[PBEsol ΔSCF on r2SCAN+rVV10 geometries] (0001) face of ruthenium with 25% of its hcp hollows filled by oxygen in a 2×2 superstructure, surface Ru atom (bonded to O and 9 Ru, and to C and Ru of the adsorbate; 1.1 Å below the adsorbate-free surface's top heavy atom; one of 2 alike) beside reacted RuCpEt(CO)2 (split into C7H5O2Ru (on Ru) and C2H5 (on Ru)), coverage 0.99 × 10¹⁴ cm⁻² (remark: its lab check passed, but had no case like this; other products may be lower): Ru 3d5/2 binding energy (referenced to the Fermi level, calibrated to one measured line) = 280.18 eV, Ru 3d5/2 core-level shift with respect to the substrate line = 0.18 eV